At the revTPSS level, rhombohedral intermetallic W2CoCuAl4 (R-3m) shows an average DOS within approximately ±0.2 eV of the Fermi level of 0.677 states/eV per atom.
According to WC, orthorhombic InZnPO (Pmc2_1) (-1.5% uniaxial strain along [100]) has an average DOS within approximately ±0.2 eV of the Fermi level of 0.091 states/eV per atom.
At the OFR2 level, trigonal intermetallic NiPd3InBi (P3m1) shows an average DOS within approximately ±0.2 eV of the Fermi level of 0.576 states/eV per atom.
At the WC level, orthorhombic lithium cobalt nitride LiCoN (Pmn2_1) (+4.5% biaxial strain in the (010) plane, other dimensions held) shows an average DOS within approximately ±0.2 eV of the Fermi level of 0.598 states/eV per atom.
At the r²SCAN level, orthorhombic intermetallic Sr4PdAu3 (Pmm2) (+0.75% uniaxial strain along [001]) (remark: doubtful) shows an average DOS within approximately ±0.2 eV of the Fermi level of 0.471 states/eV per atom.
According to r²SCAN, tetragonal intermetallic RuCo2NiAl4 (P4/mmm) (+2.4% biaxial strain in the (100) plane, other dimensions held) has an average DOS within approximately ±0.2 eV of the Fermi level of 0.308 states/eV per atom, a DOS spin polarization near EF of 12.80 % and a maximum local spin moment of 0.743 μ_B.
At the GGA-PBEsol level, D0a Ni3Mo (+2.4% biaxial strain in the (010) plane, other dimensions held) shows an average DOS within approximately ±0.2 eV of the Fermi level of 0.760 states/eV per atom, an E_strain of 22.34 meV atom⁻¹ and an average in-plane stress (tensile positive) of 12.65 GPa.
According to BEEF-vdW, TiRuCoAl (Pmmm) has an average DOS within approximately ±0.2 eV of the Fermi level of 0.164 states/eV per atom and an average electron speed at the Fermi level of 3.103 10⁵ m/s.